Simulation summary

Task: estimate the PET-OMat-S (machine-learned potential) result for orthorhombic Rh5SrP2 [Immm, no. 71].
Answer: modulus of rigidity (Hill average) 60.12 GPa, VRH Young's modulus 159.1 GPa, isotropic Poisson ratio (VRH) 0.323, longitudinal sound speed in the polycrystalline material 5.179 km s⁻¹, polycrystalline transverse sound velocity 2.648 km s⁻¹ and θ_D from elastic constants 349.9 K

Task: estimate the EAM (force field) result for Ti2MoWAg6Al6 [Fmmm].
Answer: modulus of rigidity (Hill average) 25.95 GPa, VRH Young's modulus 71.39 GPa, highest zone-center phonon frequency of the computed cell 272.3 cm^-1, formation energy referenced to the Pmmm phases of TiMoAg3Al3 and TiWAg3Al3 -0.495 meV per atom, isotropic Poisson ratio (VRH) 0.376 and longitudinal sound speed in the polycrystalline material 4.267 km s⁻¹

Task: estimate the MACE-MPA-0 (machine-learned potential) result for tetragonal ordered Hf1.5Ti0.5Pd [P4mm, no. 99].
Answer: modulus of rigidity (Hill average) 51.03 GPa, VRH Young's modulus 136.6 GPa, elastic stiffness c11 207.2 GPa, elastic stiffness c12 85.13 GPa, elastic stiffness c13 126.4 GPa and elastic stiffness c33 180.5 GPa

Q: What does EAM (force field) give for monoclinic AgAu5Pd6 [P2/m, no. 10]?
A: The modulus of rigidity (Hill average) is 38.40 GPa, the VRH Young's modulus is 107.3 GPa, the isotropic Poisson ratio (VRH) is 0.397, the longitudinal sound speed in the polycrystalline material is 3.846 km s⁻¹, the polycrystalline transverse sound velocity is 1.591 km s⁻¹ and the θ_D from elastic constants is 213.6 K.